Simulation summary

transition-state theory on HSE06-D3(BJ)//r2SCAN+rVV10 gives the reaction SiH4(g) → SiH3* + H* (dissociative adsorption; SiH3 goes to the Si atom and H to the Ge atom) at the two atoms of one dimer (bare Si and bare Ge) on clean 2×1 surface of pseudomorphic Si0.5Ge0.5(001) with the Si in-plane lattice parameter (in-plane strain −2.0%) (slab model with a 2.36 nm² lateral cell) (remark: r2SCAN+rVV10 missed its lab check on barriers; one random arrangement of the alloy) a log10(k/s⁻¹) from the adsorbed state at 800 °C of 9.5 and a log10(k/s⁻¹) from the adsorbed state at 1000 °C of 9.9.
transition-state theory on rev-vdW-DF2//r2SCAN+rVV10 gives the reaction O-H* + SiMe3Cl → O-SiMe3* + HCl (first ligand exchange) on amorphous SiO2 with 4.1 OH groups per square nanometer (slab model with a 1.45 nm² lateral cell) (remark: r2SCAN+rVV10 missed its lab check on barriers; one patch of a glass that a learned potential made; the reference surface relaxed to a lower form) a log10(k/s⁻¹) from the adsorbed state at 300 °C of 0.0 and a log10(k/s⁻¹) from the adsorbed state at 400 °C of 1.7.
transition-state theory on ωB97M-V//r2SCAN+rVV10 gives the etch step *TiF + *O + HF(g) + HF(g) → *TiF-F + *O-H + HF(g) (HF splitting its H-F bond over TiF and O, with a second HF as the proton's relay) on fluorine-terminated (110) face of rutile TiO2 with 5.2 bridging and 5.2 singly coordinated F per nm² (periodic surface cell, 1.15 nm² in area) (remark: not checked against measurements; sensitive to the slab's thickness; the products lie above the transition state; the surface is metastable, as it has a lower form) a log10(k/s⁻¹) from the adsorbed state at 25 °C of -12.5, a log10(k/s⁻¹) from the adsorbed state at 250 °C of -2.6 and a log10(k/s⁻¹) from the adsorbed state at 600 °C of 2.5.
transition-state theory on HSE06-D3(BJ)//r2SCAN+rVV10 predicts that the reaction SiCl2(g) → SiCl2* (addition to dangling bonds; the Si atom bridges the two sites) at an atom of a step's edge and the lower terrace's nearest (bare Si and bare C) on stepped (000-1) surface of 4H-SiC (bilayer step height), all other surface sites capped by H (slab model with a 2.62 nm² lateral cell) (remark: r2SCAN+rVV10 missed its lab check on barriers; a barrierless path may exist) has a log10(k/s⁻¹) from the adsorbed state at 1100 °C of 12.5, a log10(k/s⁻¹) from the adsorbed state at 1350 °C of 12.5 and a log10(k/s⁻¹) from the adsorbed state at 1600 °C of 12.5.
transition-state theory on r2SCAN+rVV10 predicts that the reaction RuCp2 → Ru(C5H5)* + C5H5* (dissociative adsorption) on bare Al(111) (1.10 nm² cell) (remark: this method missed its lab check on barriers; a higher saddle may lie on the way) has a log10(k/s⁻¹) from the adsorbed state at 100 °C of -2.9, a log10(k/s⁻¹) from the adsorbed state at 200 °C of 0.5, a log10(k/s⁻¹) from the adsorbed state at 300 °C of 2.7 and a log10(k/s⁻¹) from the adsorbed state at 400 °C of 4.3.
transition-state theory on ωB97M-V//r2SCAN+rVV10 gives the reaction Ga(CH3)2* + H* → GaCH3* + CH4(g) (elimination from an adsorbed fragment; the group's CH3 leaves with the other site's H) at neighbouring atoms of two dimers in one row (Ge-Ga(CH3)2 and Ge-H) on Ge(001)-(2×1):H surface, apart from the reacting sites (slab model with a 2.56 nm² lateral cell) (remark: not checked against measurements) a log k (base 10, s⁻¹), 300 °C of -4.6, a log k (base 10, s⁻¹), 400 °C of -2.0 and a log k (base 10, s⁻¹), 500 °C of -0.1.
transition-state theory on r2SCAN+rVV10 predicts that the reaction SiHCl3(g) → SiHCl2* + Cl* (dissociative adsorption) at the two atoms of one dimer (bare Si and bare Si) on otherwise H-covered Si(001)-2×1, with one As atom just under the site (2.36 nm² cell) (remark: this method missed its lab check on barriers) has a log10(k/s⁻¹) from the adsorbed state at 800 °C of 10.2 and a log10(k/s⁻¹) from the adsorbed state at 1000 °C of 10.4.
transition-state theory on ωB97M-V//r2SCAN+rVV10 with a CCSD(T) cluster correction predicts that the reaction N-H* + GaEt3 → N-GaEt2* + C2H6 (first ligand exchange) on β-Si3N4(0001) surface with 6.0 NH2/nm² and 6.0 NH/nm² (slab model with a 1.50 nm² lateral cell) (remark: r2SCAN+rVV10 missed its lab check on barriers) has a log10(k/s⁻¹) from the adsorbed state at 100 °C of -7.1, a log10(k/s⁻¹) from the adsorbed state at 200 °C of -3.0, a log10(k/s⁻¹) from the adsorbed state at 300 °C of -0.2 and a log10(k/s⁻¹) from the adsorbed state at 400 °C of 1.7.